First-principles data

crystal & space group & system & method & remark & result \\
\hline
Si(100) (2×1) reconstructed surface with every dimer atom capped by one H & - & HfI4 adsorbed, surface cell area 1.18 nm² & r2SCAN+rVV10 & - & shortest distance from the molecule's Hf to the surface's H 3.08 Å \\
bare Mo(110) surface & - & reaction MoCl5 → MoCl5* (between the inhibitors) at a full inhibitor layer of butanethiol (bound by BuSH → C4H9S* + ½ H2; 5.9 per nm²), less one molecule per cell,, surface cell area 1.54 nm² & rev-vdW-DF2//r2SCAN+rVV10 & not checked against measurements; its electronic state is in doubt; the inhibitors move aside, over an unknown barrier & adsorbed-product state energy with respect to the isolated reactants -3.76 eV \\
reaction Ru(chd)(CO)2* → Ru(chd)(CO)* + CO* on Al-terminated RuAl(100) & - & chd: 1,3-cyclohexadiene & r2SCAN+rVV10//rev-vdW-DF2 & the same calculation in rev-vdW-DF2 missed its lab check & activation energy from the adsorbed reactant 1.80 eV \\
Ga2 Mg1 Sc2 & P4/mbm, tetragonal & relaxed using the r2SCAN functional & PBEsol + Boltzmann transport with a constant mean free path & the same calculation in r2SCAN missed its lab check & Hall carrier concentration n$_{H}$ at 295 K (from the magnitude of the mean R$_{H}$) 9.25 ×10²² cm⁻³; Hall mobility at 295 K normalized to a 1 nm mean free path 0.412 cm²/Vs \\